Simulation summary

Within hybrid DFT (HSE06), Ca-site Ba (Ba_{Ca}) in Ca₂PtNi₃ [#166] (substituted fraction x = 1/8) (remark: doubtful: it includes the strain energy of another functional's geometry) is found to have a substitution energy of 0.93 eV.

Within vdW-DF-C09, the (110) facet of half-Heusler HfPtPb (4.5 Å thick layer) is found to have a work function of 3.82 eV.

Within r2SCAN+D3(BJ), ScSeCl [#59] (remark: doubtful) is found to have a hole mass (harmonic mean over directions) of 0.566 m_e.

RuIr2Co2 [R-3m] was studied in BEEF-vdW, where its density of states within about 0.2 eV of the Fermi level equals 1.279 states/eV per atom, its spin polarisation near the Fermi level equals -21.08 % and its largest spin moment on one atom equals 1.484 μB.

Within PET-OMat-S (machine-learned potential), V₅Co [#65] is found to have an energy of formation of -0.10 eV per atom.

A neutral Nb-on-Mo antisite (site 2 of 5) in NbWMo14 [P4/mmm] (32-atom cell, from the pure elements) was studied in r2SCAN+SOC (remark: doubtful: it includes the strain energy of another functional's geometry), where its defect formation energy equals -0.45 eV.

The (010) facet of K₂PbSn₂Se₄ [#12] (4.2 Å thick layer) was studied in DFT (LDA), where its electron affinity equals 3.50 eV.

Within DFT (PBEsol), neutral Li at an interstitial site (Liᵢ) in In₂Al₃As₄Sb [#119] (pure-element reservoirs, 30-atom supercell) is found to have a defect formation energy of 0.13 eV.

B-site Al (Al_{B}) in CaB₂H₈ [#84] (substituted fraction x = 1/8) was studied in DFT (PBEsol), where its calculated widest gap near the Fermi level equals 4.235 eV and its calculated gap between filled and empty levels equals 4.235 eV.

Y₅SiTe₅ [#12] was studied in rev-vdW-DF2 (remark: doubtful: it includes the strain energy of another functional's geometry), where its energy of formation equals -1.46 eV per atom.

The (010) facet of MgHgZnS₃ [#44] (8.0 Å thick layer) was studied in hybrid DFT (HSE06), where its surface energy equals 0.40 J/m².

Within hybrid DFT (HSE06), a neutral O vacancy (2-fold site) in RbIO2F2 [Pca21] (24-atom cell) is found to have a calculated widest gap near the Fermi level of 4.178 eV and a calculated gap between filled and empty levels of 4.178 eV.

Within DFT (PBEsol), a neutral Fe-on-La antisite defect (Fe_{La}) in NaLa₂FeO₆ [#148] (pure-element reservoirs, 30-atom supercell) is found to have a defect formation energy of 7.15 eV.

The (100) surface of Hg3SeTe2 [I-4m2] (9.1 Å film) was studied in HSE03, where its calculated band gap equals 0.98 eV.

Within evGW0@PBEsol, YPb₂SbO₆ [#12] is found to have a calculated widest gap near the Fermi level of 3.057 eV and a calculated gap between filled and empty levels of 3.057 eV.

Neutral interstitial B (Bᵢ) in Nb₂FeB₂ [#127] (cell size N_atoms = 30) was studied in hybrid DFT (HSE06), where its density of states within about 0.4 eV of the Fermi level equals 0.239 states/eV per atom, its spin polarisation near the Fermi level equals 6.27 %, its net spin moment of the cell equals 13.84 μB and its largest spin moment on one atom equals 2.803 μB.

YTiCu₆ [#25] was studied in DFT (LDA), where its density of states within about 0.4 eV of the Fermi level equals 0.589 states/eV per atom.

CuNi₃O₄ [#69] was studied in r2SCAN-L (remark: doubtful: it includes the strain energy of another functional's geometry), where its energy of formation equals -0.98 eV per atom.

Ta₃W₃Mo₂ [#38] was studied in r2SCAN+SOC, where its density of states within about 0.4 eV of the Fermi level equals 0.571 states/eV per atom.

Within OFR2, B-site Ga (Ga_{B}) in ThRh₂B₂C [#139] (substituted fraction x = 1/10) is found to have a density of states within about 0.4 eV of the Fermi level of 0.242 states/eV per atom.

The (10-10) facet of IrPtTe₆ [#148] (9.4 Å thick layer) was studied in DFT (r2SCAN), where its density of states within about 0.2 eV of the Fermi level equals 0.458 states/eV per atom.

Within rVV10, PtNiSb₄ [#10] (remark: doubtful: it includes the strain energy of another functional's geometry) is found to have an energy of formation of -0.24 eV per atom.

Within MS-PBEl, the (10-10) facet of CsNiI₃ [#194] (20.5 Å thick layer) (remark: not the ground state) is found to have a largest spin moment on one atom of 1.441 μB.

Within hybrid DFT (HSE06), the (11-20) surface of HfZr2MoC4 [R3m] (4.8 Å film) is found to have a calculated band gap of 0.00 eV.

Within DFT (PBEsol), Co₄Pd₃Pt₃Ni₂ [#1] is found to have a volume of 12.9 Å³ per atom.

The (0001) facet of Ru₄Rh [#164] (21.3 Å thick layer) was studied in DFT (r2SCAN), where its mean distance to the nearest neighbour equals 2.628 Å, its distance between the film's outermost nuclei equals 19.12 Å and its shortest distance between two atoms equals 2.610 Å.

A slab model of the (110) surface of RhPt₄ (approx. thickness: 9 Å, orientation: {210} (parent cubic basis), substitution: Pd for outermost Pt) was studied in DFT (PBEsol), where its density of states within about 0.2 eV of the Fermi level equals 1.792 states/eV per atom.

Within MS-B86bl, a neutral V-on-Ta antisite (site 2 of 2) in Ta3VN4 [P-6m2] (32-atom cell, from the pure elements) is found to have a defect formation energy of -0.07 eV.

Pb substituting for Al in Sr2PdZnAl6 [R-3] (1 in 24) was studied in DFT (LDA) (remark: doubtful: it includes the strain energy of another functional's geometry), where its substitution energy equals 0.79 eV.

MgCd₃Se₃Te [#156] was studied in DFT (r2SCAN), where its volume equals 29.8 Å³ per atom.

Within r2SCAN+rVV10, the (110) surface of Co3CuAl4 [P2/m] (11.5 Å film) is found to have a calculated band gap of 0.00 eV.

Within DFT (PBEsol), CaNi2Pd2Ga6 [Amm2] is found to have a bulk modulus of 117 GPa.